Crystal	Space group	System	Theory	Isomer shift against CaSnO3 or SnO2 (Sn) [mm/s]	Quadrupole splitting (Sn) [mm/s]	Field gradient Vzz (Sn) [×10²¹ V/m²]	Field gradient's asymmetry (Sn)
tetragonal calcium nickel tin arsenide (Ca2Ni4SnAs3)	P-4m2	119Sn Mössbauer spectrum	r2SCAN	1.88	1.76	-21.2	0.00
tetragonal intermetallic LaZn2Sn2	I4/mmm	119Sn Mössbauer spectrum	r2SCAN	2.17	1.41	-17.0	0.00
tetragonal lanthanum platinum tin silicide (La2Pt3SnSi4)	P-4m2	119Sn Mössbauer spectrum	r2SCAN	1.82	1.42	-17.2	0.00
rhombohedral thallium indium tin iodide (Tl3In3SnI8)	R-3m	119Sn Mössbauer spectrum	r2SCAN+rVV10	4.07	0.00	0.055	0.00
Na3AgSn2O6	C2/m	119Sn Mössbauer spectrum	r2SCAN	0.28	-0.17	1.85	0.71
orthorhombic intermetallic Pt2HfSn	Cmcm	119Sn Mössbauer spectrum	r2SCAN	1.77	-1.08	11.8	0.77
orthorhombic intermetallic CaSn	Cmcm	119Sn Mössbauer spectrum	r2SCAN	2.00	1.51	-17.2	0.59
orthorhombic intermetallic Cu5Sn	Cmmm	119Sn Mössbauer spectrum	r2SCAN	1.58	-0.20	2.21	0.65